Compound	Case	Theory	Remark	Vertical CTL (0 → -1) referenced to the Si VBM [eV]	Franck-Condon relaxation energy in charge state -1 after the vertical transition from 0 [eV]	ΔQ between the relaxed geometries of charge states 0 and -1 [amu^½ Å]
interstitial hydrogen near the interface between SiO$_{2}$ and Si(001)	site in a-SiO$_{2}$ at 0.6 Å from interface no. 1, coordinated by 2 Si in the +1 state and by 1 Si in the -1 state	HSE06	one site in one model; a metastable level; its rebonding leaves an atom further out short of a bond; this method missed its lab check; includes rebonding	1.10	0.31	7.8